Computed values

HSE06+D3 gives HfS3 [P21/m] (+2% uniaxial strain along [100]) a lowest optical-branch frequency at the BZ center (negative for an imaginary mode) of 66.02 cm⁻¹.

HSEsol predicts that Ti2CuGe [P4/mmm, no. 123] (ε_biax = -0.5% in the (001) plane) has a lowest optical-branch frequency at the BZ center (negative for an imaginary mode) of 131.9 cm⁻¹.

PET-OMat-S (machine-learned potential) gives ordered Ge0.5SiSn0.5C [P3m1, no. 156] a lowest optical-branch frequency at the BZ center (negative for an imaginary mode) of 100.9 cm⁻¹.

DFT-PBEsol predicts that AlIn3N2PAs [P1, no. 1] (-2% axial strain in the [001] direction) has a lowest optical-branch frequency at the BZ center (negative for an imaginary mode) of 74.91 cm⁻¹.

PET-OMAD-S (machine-learned potential) predicts that In2Ga2P3Sb [Cmm2] has a lowest optical-branch frequency at the BZ center (negative for an imaginary mode) of 52.33 cm⁻¹, a lattice thermal conductivity at room temperature, averaged over x, y and z of 16.40 W/(m K) and an isotopically pure lattice thermal conductivity κ_pure at room temperature, averaged over x, y and z of 16.61 W/(m K).

DFT-r2SCAN predicts that Al7P2Bi3Sb2 [R3m, no. 160] has a lowest optical-branch frequency at the BZ center (negative for an imaginary mode) of 26.72 cm⁻¹.

DFT-PBEsol gives Ru2PtCu2Al3 [Cmm2, no. 35] a lowest optical-branch frequency at the BZ center (negative for an imaginary mode) of -63.08 cm⁻¹.

DFT-r2SCAN predicts that In2N [R-3m, no. 166] has a lowest optical-branch frequency at the BZ center (negative for an imaginary mode) of 36.34 cm⁻¹.

PET-OMat-S (machine-learned potential) gives Zn5Ag [P4/mmm, no. 123] a lowest optical-branch frequency at the BZ center (negative for an imaginary mode) of 40.54 cm⁻¹.

DFT-PBEsol predicts that ordered MgHf0.5Zr1.5In3 [I4mm, no. 107] (at a pressure of 1.5 GPa) has a lowest optical-branch frequency at the BZ center (negative for an imaginary mode) of 49.48 cm⁻¹.

DFT-PBEsol predicts that ZrCuGe [P-62m] has a lowest optical-branch frequency at the BZ center (negative for an imaginary mode) of 115.3 cm⁻¹, a phonon-limited in-plane resistivity ρab at room temperature of 274.4 μΩ cm, a phonon contribution to the c-axis resistivity at room temperature of 58.30 μΩ cm, an electron-phonon interaction constant lambda of 0.624 and an average distance an electron travels between collisions at room temperature of 2.002 nm.

DFT-PBEsol gives ordered Cs0.25Rb0.5K0.25H [P4/mmm, no. 123] (-4.5% (001) biaxial strain, out-of-plane dimension fixed) a lowest optical-branch frequency at the BZ center (negative for an imaginary mode) of 23.79 cm⁻¹.

PET-MAD-S 1.6 (machine-learned potential) predicts that InGa3As3N [Pm] (+3.6% uniaxial strain along [001], other dimensions held) has a lowest optical-branch frequency at the BZ center (negative for an imaginary mode) of 62.53 cm⁻¹.

DFT-PBEsol predicts that zinc metagermanate [Amm2, no. 38] (under uniaxial strain of +2.4% in the [010] direction, other dimensions fixed) has a lowest optical-branch frequency at the BZ center (negative for an imaginary mode) of 86.01 cm⁻¹, a mean high-frequency relative permittivity of 3.458 and a mean long-wavelength refractive index of 1.859.

PET-OMAD-S (machine-learned potential) predicts that FeB-type HfSi [Pnma] (at 5 GPa) has a lowest optical-branch frequency at the BZ center (negative for an imaginary mode) of 112.9 cm⁻¹.

DFT-r2SCAN gives Cd4Zn2Se5Te [P3m1, no. 156] a lowest optical-branch frequency at the BZ center (negative for an imaginary mode) of 21.74 cm⁻¹.